compound  symmetry  method  density [g/cm³]  energy above competing phases [meV/atom]  cohesive energy [eV/atom]  states at Fermi level [per eV per atom]
rhombohedral O2 Pt1 Rh1  R-3m  r2SCAN meta-GGA  11.53  6  4.89  0.09